Computed values

titanium monoaluminide (TiAl) (P4/mmm), isolated 1.85 nm thick (111) slab, 8-atomic-layer film, indexed in the four-atom cell setting / RPBE on rescaled r2SCAN geometries (remark: a lower magnetic state may have been missed; functionals differ widely on its moments) / density of states at the Fermi level 0.876 states/(eV atom)
monoclinic zirconium oxide, boron interstitial / DD-RSH-CAM (remark: a lower state may be missing; a further charge may be stable; this method missed its lab check) / lowest stable charge -3 e
a bilayer of MoSSe (S-Mo-Se from the bottom) on MoSSe (Se-Mo-S from the bottom) sliding from AbA BcB to AbA CaC stacking, under a vertical pressure of 2 GPa, sites lettered from the bottom, anions in capitals / r2SCAN+rVV10 (remark: this method missed its lab check) / width of a shear domain wall (Frenkel-Kontorova model) 3.01 nm
amorphous InGaO_x (In/Ga = 3/1), O atom (of a hydroxyl; neighbours In at 2.16 Å (which has 6 O), In at 2.24 Å (4 O); H at 0.973 Å; 0.97 Å from the defect) at interstitial H (charge -1; as a hydroxyl; nearest metals In at 2.5 Å, Ga at 2.7 Å, In at 2.8 Å, In at 2.8 Å and In at 3.1 Å) / r2SCAN (remark: such values missed their lab check; a learned potential made the glass; metals trap two of the electrons, and in HSE06 such forms are almost never as stable as charge +1) / quadrupole coupling C_Q of ¹⁷O -6.59 MHz / field-gradient asymmetry η 0.43
amorphous GeSe$_{2}$ network, reaction Se-Se + CH3OH → Se-OCH3 + H-Se of one molecule with one Se-Se bond, representative 2.35 Å Se–Se bond, attacked Se with 1 Se + 1 Ge neighbours, leaving Se with 1 Se + 1 Ge at 97° to the bond / r2SCAN+rVV10 (remark: this method missed its lab check on reaction energies; a learned potential made the glass; includes a lasting rearrangement of the glass) / reaction energy (from the free gas and the empty glass, negative if favourable) 1.25 eV
reaction MoHCp(CO)3* → MoCp(CO)3* + H* on Mo(110) precovered with 9.1 CO per nm², 1.75 nm² surface supercell / rev-vdW-DF2 (remark: this method missed its lab check on clean surfaces' barriers) / activation barrier from the adsorbed reactant 0.10 eV / energy of the transition state less that on the clean surface, both relative to the gas 1.42 eV
the reaction SiH2Cl2* → SiHCl2* + H* on Si-terminated NbSi2(10-12) precovered with 7.8 CH3O per nm², 1.53 nm² cell / harmonic transition-state theory on optB88-vdW//rev-vdW-DF2 (remark: the same calculation in rev-vdW-DF2 missed its lab check on clean surfaces' barriers; the saddle has no imaginary mode on a rigid slab; the surface itself rearranges; the layer rearranges into a higher form than its reference, and a lower one may exist) / log10 of the reaction probability per collision from the gas (300 °C, if the layer doesn't block it) -15.4
the aqueous oxidation of the Si-Si bond of Si(SiH3)F2-SiH3 (a cluster model of silicon) by HO2⁻, 4 further explicit waters, etchant at 1 mol/L, multistep oxidation / r2SCAN-D4/SMD//B3LYP-D4 (remark: this method missed its lab check; a deeper minimum may come first, from which it would be higher) / Gibbs energy barrier at 25 °C (largest rise from the reactants or any minimum reached first) 19.6 kJ/mol / log10 of the Eyring rate per bond in s⁻¹ (25 °C, 1 mol/L of etchant) 9.4
initially bare monoclinic HfO2(-111), then modified (O replaced by S: 6.9 per nm²), recoil ejection of Hf from the surface, kick along the outward normal to the Hf atom, which has 5 Hf-S bonds to the surface and lies 1.21 Å below the highest atom, 1.31 nm² cell at 0 K, one trajectory after a recoil of 16.09 eV, the departing fragment being the kicked atoms with any ligands that hung on them, less any that have broken away / r2SCAN molecular dynamics / rise of the departing fragment (at 13.99 fs) 0.57 Å / rise of the departing fragment (at 25.63 fs) 1.02 Å / rise of the departing fragment (at 40.42 fs) 1.56 Å / rise of the departing fragment (at 53.45 fs) 2.00 Å / rise of the departing fragment (at 70.38 fs) 2.54 Å / rise of the departing fragment (at 88.38 fs) 3.04 Å
the reaction Si2Cl6* → SiCl2SiCl3* + Cl* on Ni/Si-terminated NiSi(111) precovered with 1.9 Me-amd per nm², 1.54 nm² cell, Me-amd: N,N'-dimethylacetamidinate / optB88-vdW//rev-vdW-DF2 (remark: the same calculation in rev-vdW-DF2 missed its lab check on clean surfaces' barriers; the search may have missed a lower arrangement of the layer; the clean surface's cell may differ in width) / energy of the transition state less that on the clean surface, both relative to the gas -0.19 eV
amorphous 3:2:1 indium-gallium-zinc oxide, In atom (with a share of the trapped electrons; neighbours O at 2.12, 2.18, 2.26 and 2.45 Å; nearest metal Ga at 3.10 Å; 1.76 Å from the defect) at an O vacancy (charge 0; the missing O was bonded to 2 In and 1 Ga; nearest metals In at 1.5 Å, In at 1.8 Å, Ga at 2.2 Å, In at 3.6 Å and Ga at 3.7 Å) / r2SCAN (remark: such values missed their lab check, which had only other elements; a learned potential made the glass; the structure isn't a minimum in HSE06) / quadrupole coupling C_Q of ¹¹⁵In 224 MHz / field-gradient asymmetry η 0.33
rhombohedral LaAlO3 (R-3c), interstitial Ca, in the lowest form on its migration path / PBEsol (remark: rough, as the host's stress is far from linear; a rival form or path lies close; not checked against measurements) / relaxation volume (charge +2, Fermi level at the valence band top) 24.5 Å³ / relaxation volume (charge +2, Fermi level at the conduction band bottom) 22.1 Å³
amorphous InGaO_x (In/Ga = 1/2), Ga atom (neighbours O at 1.89, 1.96, 2.00 and 2.01 Å; H at 1.63 Å; nearest metal Ga at 2.96 Å; 1.63 Å from the defect) at interstitial H (charge -1; as H on metal; nearest metals Ga at 1.6 Å, Ga at 1.8 Å, Ga at 2.9 Å, Ga at 3.1 Å and In at 3.2 Å) / HSE06 ΔSCF on r2SCAN geometries (remark: not checked against measurements; a learned potential made the glass; usually not the lowest form at this charge; includes a lasting rearrangement of the glass; without the cell's charged background, about 0.2 eV higher per unit of positive charge) / core-level Ga 2p binding-energy shift (relative to its element's mean in the defect-free film) -0.21 eV
the aqueous oxidation of the Si-H bond of Si(SiH3)3-H (a cluster model of silicon) by H2O2, 6 further explicit waters, etchant at 1 mol/L, one-step oxidation / PBE0-D3(BJ)/SMD//B3LYP-D4 (remark: this method missed its lab check) / Gibbs energy barrier at 25 °C (largest rise from the reactants or any minimum reached first) 131.4 kJ/mol / log10 of the Eyring rate per bond in s⁻¹ (25 °C, 1 mol/L of etchant) -10.2
O/GaAs(110) with 2.2 O atoms nm⁻² adsorbed on the originally clean surface, reaction O(g) → O(surface), surface unit cell of 1.35 nm² / RPBE//r2SCAN+rVV10 (remark: r2SCAN+rVV10 missed its lab check on metals; a rebuilt layer, which a real surface needn't reach) / mean reaction energy (from zero up to this coverage) -5.09 eV
cubic lanthanum(III) oxide (Ia$\bar{3}$), silver interstitial / HSE06 (remark: a lower state may be missing; the carriers may be the host's own; less sure for a partly filled d or f shell; r2SCAN misplaces the host's 4f levels; a charge may not be stable; the host's gap may be too narrow; this method missed its lab check) / transition level above valence band (+3/+2) 0.64 eV / transition level below conduction band (+3/+2) 4.30 eV / transition level above valence band (+2/+1) 0.71 eV / transition level below conduction band (+2/+1) 4.24 eV
H$_{2}$ adsorbed on the silicon-terminated (112) face of tetragonal WSi$_{2}$ already covered with 9.6 chlorine atoms per square nanometer, 1.24 nm² surface supercell / RPBE//rev-vdW-DF2 (remark: the same calculation in rev-vdW-DF2 missed its lab check on clean surfaces; a stray imaginary mode, so a lower structure may lie near; the surface itself rearranges; the layer rearranges into a lower form than its reference; the search may have missed a lower arrangement of the layer; may include a further rebuilding of the surface) / adsorption energy (negative if bound) 0.01 eV / change in adsorption energy from the clean surface (positive if weaker) -0.01 eV
F-covered Si(110) with one adatom bound to each topmost Si, etch step (*Si)(*SiF)SiF2 + F(g) → (*SiF)SiF3 + *Si• (F• breaking the Si-Si back bond; once the site has reacted with 1 F2), 1.25 nm² supercell / r2SCAN+rVV10 / change in the cell's outward dipole (with the products adsorbed, from the surface before the step) -0.03 e Å
acetylacetone (enol) adsorbed on bare zinc-blende ZnS(110), coverage 0.82 per nm², intact / HSE06-D3//r2SCAN+rVV10 (remark: the same calculation in r2SCAN+rVV10 missed its lab check) / adsorption energy (negative if bound) -1.05 eV
Al(111) with no preadsorbed species, band of the antisymmetric Si-C stretch of CH3 bonded to Si (mixed with the rock of CH3 bonded to Si; 2 modes per cell) at the reacting site after the step SiMe3(NMe2) → SiMe3* + NMe2*, 1.1 nm² supercell / PBEsol (remark: such values missed their lab check in r2SCAN+rVV10; the product may have lower forms) / harmonic wavenumber (intensity-weighted mean) 656 cm-1
amorphous 1:1:2 indium-gallium-zinc oxide, O atom (bonded to 3 In; to 4 In without the defect; 2.98 Å from the defect) at an O vacancy holding one H (charge -1; as H on metal; the missing O was bonded to 2 In and 2 Zn; nearest metals Zn at 1.7 Å, Zn at 2.0 Å, In at 2.1 Å, In at 2.1 Å and In at 3.1 Å) / r2SCAN (remark: such values missed their lab check; a learned potential made the glass; it may ionize in a larger cell; metals trap two of the electrons, and in HSE06 such forms are almost never as stable as charge +1) / quadrupole coupling C_Q of ¹⁷O 5.51 MHz / field-gradient asymmetry η 0.55
N interstitial defect near the interface between SiO$_{2}$ and the underlying Si$_{3}$N$_{4}$, within amorphous SiO$_{2}$, 1.7 Å off interface 1, attached to 3 Si in charge state q = +1, to 2 Si in charge state q = -3 / TASK (remark: one site in one model; a metastable level in HSE06; includes a wider rearrangement of the stack; the defect moves or rebonds away from this site; not converged with the cell's size; its depth differs with its charge; the same calculation in HSE06 missed its lab check) / transition level above valence band of amorphous Si3N4 (-1/-2) 0.81 eV / transition level above valence band of amorphous Si3N4 (-2/-3) 1.26 eV
titanium disilicide (TiSi$_{2}$) (Cmcm), I at a vacancy trap on the Si sublattice, minimum-energy site among the crystallographically distinct Si positions / RPBE on rescaled r2SCAN geometries (remark: not checked against measurements; the lowest interstitial has a host atom off its site, which may take a high barrier to reach; the small cell strains the interstitial, raising its energy; includes the vacancy's move to another kind of site) / log10 of the vacancies per host atom needed to trap half of the I (100 °C) -65.9 / log10 of the vacancies per host atom needed to trap half of the I (400 °C) -36.6 / log10 of the vacancies per host atom needed to trap half of the I (800 °C) -22.9
gaseous InMe2(CH2tBu), name: dimethyl(neopentyl)indium / binary-encounter-Bethe (BEB) theory on G0W0 levels//ωB97X-D3(BJ) (remark: not checked against measurements) / total electron-impact ionization cross section at 70 eV 26.4 Å² / total electron-impact ionization cross section at 100 eV 25.5 Å² / total electron-impact ionization cross section at 200 eV 20.2 Å² / total electron-impact ionization cross section at 500 eV 11.9 Å² / total electron-impact ionization cross section at 1000 eV 7.22 Å²
Al3Ti (I4/mmm), free-standing 0.47 nm diameter [110] nanowire, D022 structure, 6 atoms per repeat, as Al4Ti2 / RPBE on rescaled r2SCAN geometries (remark: partly reconstructed from the ideal cut) / largest atomic magnetic moment 1.26 μB / lowest atomic magnetic moment (negative if opposed to the largest) 0.00 μB / net sum of the atomic magnetic moments (per 6-atom cell) 2.62 μB
the aqueous equilibrium [Sb(OH)6]⁻ + H3PO4 ⇌ [Sb(H2PO4)(OH)5]⁻ + H2O, ligand, in any protonation state: phosphate / PBE0-D3(BJ)/SMD//B3LYP-D4 with 12 explicit outer waters (remark: not checked against measurements, and ωB97M-V/SMD's mean absolute error on binding constants is 2.5 log units) / log10 of the equilibrium constant at 25 °C 0.8
reaction Rh(EtCp)(chd)* → Rh(chd)* + (EtCp)* on Rh(111) precovered with 7.6 O per nm², 1.57 nm² cell, chd: 1,3-cyclohexadiene / harmonic transition-state theory on rev-vdW-DF2 (remark: this method missed its lab check on clean surfaces' barriers; the layer has a lower arrangement that the search missed; counts from the reactant's rearranged layer; the top may be too high, as its layer is in a higher form than the reactant's; the search may have missed a lower arrangement of the layer; any barrier to entering the layer is left out; DFT didn't follow the whole path; may be too fast, as any rise to the separated fragments isn't counted) / log10 of the reaction probability per collision from the gas (300 °C, if the layer doesn't block it) -6.7
β-Si$_{3}$N$_{4}$(0001) surface terminated with 6.0 NH$_{2}$ and 6.0 NH per nm², band of the Ru-N stretch of NH bonded to Ru and Si (mixed with the skeletal bend at Si bonded to four N; one mode per cell) at the reacting site after the step N-H* + Ru(EtCp)(dmpd) → N-Ru(EtCp)* + Hdmpd (dmpd = 2,4-dimethylpentadienyl), 1.5 nm² supercell / PBEsol (remark: the product may have lower forms) / mean length of the stretching bonds 1.932 Å
gas-phase dissociative ionization e⁻ + LaCl3(OMe2) → LaCl3 + Me2O⁺ + 2 e⁻ / CCSD(T)//ωB97X-D3(BJ) (remark: not checked against measurements) / thermochemical threshold energy at 0 K 11.17 eV
moly disilicide (MoSi$_{2}$) (I4/mmm), vacancy-assisted beryllium migration, Si-site substitutional–vacancy pair, vacancy also on the Si site / PBEsol on r2SCAN geometries (remark: not checked against measurements; may not be converged with the cell's size) / solute-vacancy binding energy (positive if they attract) -0.46 eV
α-quartz silicon(IV) oxide (P3$_{2}$21), zirconium–zirconium defect pair (Zr$_{\mathrm{Si}}$–Zr$_{\mathrm{Si}}$), charge -1, spin 1/2, about C1 symmetry, nucleus: O with 1 Si at 1.58 Å and 1 Zr at 1.97 Å, 3.69 Å from the atom with the most spin / HSE06 (remark: a lower, rearranged state exists) / isotropic ¹⁷O hyperfine coupling a -19.4 MHz / axial ¹⁷O hyperfine coupling b (A∥ = a + 2b) -3.35 MHz / quadrupole coupling eQVzz/h of ¹⁷O -2.98 MHz / field-gradient asymmetry η 0.27 / net spin on the atom (in its Voronoi cell) 0.064 electrons / net s spin on the atom (in its PAW sphere) 0.002 electrons
amorphous 2:1:3 indium-gallium-zinc oxide, O atom (bonded to 3 In and 1 Zn; 2.68 Å from the defect) at interstitial H (charge +1; as a hydroxyl; nearest metals Ga at 2.5 Å, In at 2.5 Å, Ga at 2.8 Å, Zn at 2.9 Å and In at 2.9 Å) / HSE06 on r2SCAN geometries (remark: such values missed their lab check; a learned potential made the glass) / quadrupole coupling C_Q of ¹⁷O 2.25 MHz